1. La6BiAs5 in C2/m: r2SCAN+rVV10 α_s (opaque sample) 64 %, luminous transmittance of a 10 nm thick film 46 %, width of the hyperbolic region 0.00 eV, mean imaginary part of the interband dielectric function from 800 to 2500 nm 9.9
2. ZrCa2F8 in I-42m: r2SCAN meta-GGA size of the Zr NMR quadrupolar coupling C_Q 37.8 MHz, highest-frequency Zr NQR line 11.3 MHz
3. BaAg2ZrF8 in P2/m: r2SCAN meta-GGA atomic volume 16.2 A^3/atom
4. SnSrF6 in R-3: r2SCAN meta-GGA E above hull 16 meV atom⁻¹, cohesive energy per atom 4.61 eV/atom, mass per unit volume 3.33 g/cm3, DFT+SOC formation energy -3.316 eV/atom
5. Cd3SeF4 in Cc: r2SCAN meta-GGA Bader partial charge averaged over Cd sites 1.29 e, Bader partial charge averaged over Se sites -0.76 e, Bader partial charge averaged over F sites -0.78 e
6. Li3CuP3 in C2/m: r2SCAN meta-GGA unscreened Drude ħω_p 3.27 eV, lowest principal unscreened plasma frequency 1.83 eV, ħω of the lowest plasmon 1.62 eV, width Δ(ħω) of the transparency band above the plasmon 0.00 eV, α_s (opaque sample) 65 %, luminous transmittance of a 10 nm thick film 55 %
7. La4As2Cl3 in P-3m1: r2SCAN+rVV10 calculated electronic band gap 0.00 eV
8. RhSr4 in Cmce: r2SCAN+rVV10 Bader partial charge averaged over Sr sites 0.70 e, Bader partial charge averaged over Rh sites -2.81 e